First-principles data

Si2H6/α-cristobalite SiO2(101), single-silanol density 4.9 nm⁻², not dissociated, surface concentration 0.61E14 cm-2
functional: r²SCAN+rVV10
remark: some Bader basins are ill defined
net Bader charge of the adsorbate: 0.02 e

CF3C(O)CC(CF3)O adsorbed on the Rh(111) surface
functional: rev-vdW-DF2
net Bader charge of the adsorbate: -0.83 e
ΔΦ (after minus before adsorption) at one adsorbate per 1.57 nm²: 0.28 eV
highest-frequency harmonic mode of the adsorbate: 1436 cm^-1